When K2TlTaSe4 (#121) is calculated with DFT-HSE06, the calculated minimum direct energy gap is 2.964 eV. When Ba4Y3LuO10 (#8) (-3% biaxial strain in the (010) plane) is calculated with EV93, the calculated minimum direct energy gap is 3.149 eV. We ran DFT-PBEsol on InAl2B2N5 (Imm2) (+1.5% uniaxial strain along [001]) and found that its calculated minimum direct energy gap is 2.092 eV. When RbSrH2F (#123) is calculated with DFT-HSE06, the calculated minimum direct energy gap is 3.745 eV.